Calculations on ScGa2AlS6 in R3, #146 with LDA yield a conduction-band effective mass of 0.46 m₀. With LDA, we obtain for NaAs in P212121 (at 2 GPa) a conduction-band effective mass of 0.26 m₀.